DFT results

rev-vdW-DF2 on r2SCAN+rVV10 geometries gives one Ne atom in a-La2Si2O7 (remark: not checked against measurements; a learned potential made the glass; in some cells the energy may include a settling of the glass, or the top is approximate, as no saddle converged, or the gas only turns or shifts at the saddle) a median permeation barrier over 5 cells (highest point on the lowest-barrier path through the glass, relative to the free gas) of 1.56 eV.

r2SCAN on r2SCAN+rVV10 geometries predicts that one CO molecule in a-GeSe2 (single-cell bottleneck, center-to-nearest-atom distance 1.98 Å in the pristine glass, closest approach 2.93 Å between O and Se) (remark: not checked against measurements; a learned potential made the glass) has a permeation barrier (highest point on the lowest-barrier path through the glass, relative to the free gas) of 0.79 eV and a percolation barrier for diffusion through the glass, measured from the deepest site of 0.75 eV.

rev-vdW-DF2 on r2SCAN+rVV10 geometries gives one triplet O2 molecule in amorphous Y2Si2O7 (at one cell's bottleneck, in a ring of 2 Y, 4 Si and 6 O atoms, centred 1.34 Å from the nearest atom of the undisturbed glass, closest contact O to O 2.39 Å) (remark: not checked against measurements; a learned potential made the glass; bonds of the glass change; the search can miss sites where the gas takes an electron or reacts; a lower path may be missing) a permeation barrier (highest point on the lowest-barrier path through the glass, relative to the free gas) of 2.40 eV and a percolation barrier for diffusion through the glass, measured from the deepest site of 2.15 eV.

r2SCAN on r2SCAN+rVV10 geometries gives one H2 molecule in amorphous Sc2O3 (at one cell's bottleneck, in a ring of 3 Sc and 3 O atoms, centred 1.8 Å from the nearest atom of the undisturbed glass, closest contact H to Sc 1.94 Å) (remark: not checked against measurements; a learned potential made the glass; for the intact gas, which may also react with the glass) a permeation barrier (highest point on the lowest-barrier path through the glass, relative to the free gas) of 2.03 eV and a percolation barrier for diffusion through the glass, measured from the deepest site of 1.80 eV.

r2SCAN+rVV10 gives one triplet O2 molecule in a-Al3O3N (single-cell bottleneck, center-to-nearest-atom distance 1.4 Å in the pristine glass, closest approach 1.93 Å between O and Al) (remark: not checked against measurements; a learned potential made the glass; bonds of the glass change; the search can miss sites where the gas takes an electron or reacts; for the intact gas, which may also react with the glass; the gas reacts beyond the saddle; the gas is partly an ion, which semilocal DFT favours; some of the gas's spin passes to the glass; a lower path may be missing) a permeation barrier (highest point on the lowest-barrier path through the glass, relative to the free gas) of 4.80 eV, a percolation barrier for diffusion through the glass, measured from the deepest site of 3.51 eV and a zero-point energy correction to the permeation barrier of 0.06 eV.

r2SCAN on r2SCAN+rVV10 geometries gives one He atom in amorphous As2Se3 (at one cell's bottleneck, centred 2.15 Å from the nearest atom of the undisturbed glass, closest contact He to Se 2.62 Å) (remark: not checked against measurements; a learned potential made the glass; the top is approximate, as no saddle converged) a permeation barrier (highest point on the lowest-barrier path through the glass, relative to the free gas) of 0.53 eV and a percolation barrier for diffusion through the glass, measured from the deepest site of 0.44 eV.

rev-vdW-DF2 on r2SCAN+rVV10 geometries gives one Ar atom in a-LaAlO3 (at one cell's bottleneck, in a ring of 1 Al, 3 La and 4 O atoms, centred 1.14 Å from the nearest atom of the undisturbed glass, closest contact Ar to O 2.52 Å) (remark: not checked against measurements; a learned potential made the glass; bonds of the glass change) a permeation barrier (highest point on the lowest-barrier path through the glass, relative to the free gas) of 3.77 eV and a percolation barrier for diffusion through the glass, measured from the deepest site of 2.54 eV.

rev-vdW-DF2 on r2SCAN+rVV10 geometries predicts that one H2O molecule in amorphous GeO2 (at one cell's bottleneck, in a ring of 11 Ge and 11 O atoms, centred 2.18 Å from the nearest atom of the undisturbed glass, closest contact H to O 1.89 Å) (remark: not checked against measurements; a learned potential made the glass) has a permeation barrier (highest point on the lowest-barrier path through the glass, relative to the free gas) of -0.07 eV and a percolation barrier for diffusion through the glass, measured from the deepest site of 0.74 eV.

PBE0-D3(BJ) on r2SCAN+rVV10 geometries gives one Ar atom in a-MgAl2O4 (remark: not checked against measurements; a learned potential made the glass; in some cells a lower path may be missing) a median permeation barrier over 5 cells (highest point on the lowest-barrier path through the glass, relative to the free gas) of 4.42 eV and a median E_a for diffusion (highest transition state on the easiest route through the glass vs. the most stable site, n = 5 cells) of 3.36 eV.

rev-vdW-DF2 on r2SCAN+rVV10 geometries gives one Ar atom in a-Hf2Si2O5N2 (at one cell's bottleneck, in a ring of 3 Hf, 1 Si, 3 N and 1 O atoms, centred 2.22 Å from the nearest atom of the undisturbed glass, closest contact Ar to N 2.50 Å) (remark: not checked against measurements; a learned potential made the glass) a permeation barrier (highest point on the lowest-barrier path through the glass, relative to the free gas) of 3.37 eV and a percolation barrier for diffusion through the glass, measured from the deepest site of 3.06 eV.

r2SCAN+rVV10 predicts that one H2O molecule in a-TiSi2O6 (remark: not checked against measurements; a learned potential made the glass; in some cells one of the path's saddles is unconfirmed, so the barrier may be too low, or a lower path may be missing) has a median permeation barrier over 5 cells (highest point on the lowest-barrier path through the glass, relative to the free gas) of 0.05 eV, an E_perm incl. ZPE (top of easiest path through the glass vs. free gas, median of 5 cells) of 0.16 eV, a median E_a for diffusion (highest transition state on the easiest route through the glass vs. the most stable site, n = 5 cells) of 1.18 eV and a migration energy E_m including zero-point energy (highest point of the easiest path across the glass, relative to the most stable site, 5-cell median) of 1.20 eV.

rev-vdW-DF2 on r2SCAN+rVV10 geometries gives one N2 molecule in Si-rich a-SiN:H with 13 at.% H (Si52N56H16 model) (at one cell's bottleneck, in a ring of 6 Si and 3 N atoms, centred 1.44 Å from the nearest atom of the undisturbed glass, closest contact N to N 2.18 Å) (remark: not checked against measurements; the glass is a bond-switching model; for the intact gas, which may also react with the glass; the gas is partly an ion, which semilocal DFT favours) a permeation barrier (highest point on the lowest-barrier path through the glass, relative to the free gas) of 4.56 eV and a percolation barrier for diffusion through the glass, measured from the deepest site of 4.21 eV.

PBE0-D3(BJ) on r2SCAN+rVV10 geometries gives one He atom in a-Ta3N5 (at one cell's bottleneck, in a ring of 5 Ta and 5 N atoms, centred 1.91 Å from the nearest atom of the undisturbed glass, closest contact He to Ta 2.10 Å) (remark: not checked against measurements; a learned potential made the glass; bonds of the glass change) a permeation barrier (highest point on the lowest-barrier path through the glass, relative to the free gas) of 1.50 eV and a percolation barrier for diffusion through the glass, measured from the deepest site of 1.52 eV.

rev-vdW-DF2 on r2SCAN+rVV10 geometries predicts that one Ne atom in a-Zr2Al2O7 (at one cell's bottleneck, in a ring of 4 Al, 2 Zr and 6 O atoms, centred 1.69 Å from the nearest atom of the undisturbed glass, closest contact Ne to O 2.23 Å) (remark: not checked against measurements; a learned potential made the glass; bonds of the glass change) has a permeation barrier (highest point on the lowest-barrier path through the glass, relative to the free gas) of 2.90 eV and a percolation barrier for diffusion through the glass, measured from the deepest site of 1.73 eV.

rev-vdW-DF2 on r2SCAN+rVV10 geometries predicts that one Ar atom in amorphous SnO2 (remark: not checked against measurements; a learned potential made the glass; in some cells a lower path may be missing, or what the saddle joins is unconfirmed, or the top is approximate, as no saddle converged) has a median permeation barrier over 5 cells (highest point on the lowest-barrier path through the glass, relative to the free gas) of 4.70 eV and a median E_a for diffusion (highest transition state on the easiest route through the glass vs. the most stable site, n = 5 cells) of 2.92 eV.

r2SCAN+rVV10 gives one triplet O2 molecule in a-CaMgSi2O6 (at one cell's bottleneck, in a ring of 2 Ca, 1 Mg, 4 Si and 7 O atoms, centred 2.2 Å from the nearest atom of the undisturbed glass, closest contact O to O 2.40 Å) (remark: not checked against measurements; a learned potential made the glass; bonds of the glass change; the search can miss sites where the gas takes an electron or reacts) a permeation barrier (highest point on the lowest-barrier path through the glass, relative to the free gas) of 1.24 eV, a percolation barrier for diffusion through the glass, measured from the deepest site of 1.58 eV and a zero-point energy correction to the permeation barrier of 0.05 eV.

rev-vdW-DF2 on r2SCAN+rVV10 geometries gives one Kr atom in a-Al2SiO5 (remark: not checked against measurements; a learned potential made the glass; in some cells one of the path's saddles is unconfirmed, so the barrier may be too low) a median permeation barrier over 5 cells (highest point on the lowest-barrier path through the glass, relative to the free gas) of 3.74 eV.

rev-vdW-DF2 on r2SCAN+rVV10 geometries gives one triplet O2 molecule in amorphous SiOₓ with x = 1.5 (modelled as Si44O66) (at one cell's bottleneck, in a ring of 10 Si and 9 O atoms, centred 2.49 Å from the nearest atom of the undisturbed glass, closest contact O to O 2.65 Å) (remark: not checked against measurements; the glass is a bond-switching model; the search can miss sites where the gas takes an electron or reacts) a permeation barrier (highest point on the lowest-barrier path through the glass, relative to the free gas) of 0.09 eV and a percolation barrier for diffusion through the glass, measured from the deepest site of 0.34 eV.